First-principles data

Calculations on Al on N's site (2.1 Å into the amorphous Al2O3 from the electrode's outer plane; nearest its centre are Al at 0.0 Å, O at 1.9 Å and O at 1.9 Å) in a stack of TiN(001)/a-Al2O3/TiN(001) (+5.2 O/nm²) with PBEsol on r2SCAN geometries (remark: atoms' shifts narrowly missed their lab check; one small model of the interface; the stack has a lower, rebuilt form; includes a wider rearrangement of the stack; atoms move off their sites) yield an initial-state Ti 2p BE shift due to the defect for the atom with the lower of 2 distinct values 3.2 Å from its center of -0.28 eV, an initial-state ΔBE(Ti 2p) due to the defect (avg. of 2 atoms, higher ΔBE of 2 site types 3.2 Å from defect center) of -0.01 eV and a defect-induced initial-state Al 2p CLS of a single atom at 3.2 Å from the centre of the defect of 0.54 eV.

Calculations on interstitial O (1.8 Å into the amorphous Ta2O5 from the electrode's outer plane; nearest its centre are O at 0.0 Å, Ti at 1.8 Å and Ti at 1.8 Å) in a stack of TiN(001)/a-Ta2O5/TiN(001) (+5.2 O/nm²) with PBEsol on r2SCAN geometries (remark: atoms' shifts narrowly missed their lab check; one small model of the interface; includes a wider rearrangement of the stack; atoms move off their sites) yield a defect-induced initial-state Ti 2p CLS of a single atom at 3.5 Å from the centre of the defect of -0.25 eV and a defect-induced initial-state Ti 2p CLS of a single atom at 3.6 Å from the centre of the defect of 0.03 eV.

Calculations on interstitial O (1.9 Å into the amorphous HfO2 from the electrode's outer plane; nearest its centre are O at 0.0 Å, Hf at 2.0 Å and Ti at 2.0 Å) in a stack of non-crystalline HfO2 confined between the (001) faces of two TiN electrodes with PBEsol on r2SCAN geometries (remark: atoms' shifts narrowly missed their lab check; one small model of the interface; the stack has a lower, rebuilt form; includes a wider rearrangement of the stack; atoms move off their sites) yield a mean initial-state Ti 2p core-electron binding energy shift (ΔCEBE) induced by the defect on 2 atoms lying 3.5 Å from its centre of 0.04 eV and a defect-induced initial-state O 1s CLS of a single atom at 3.5 Å from the centre of the defect of -0.12 eV.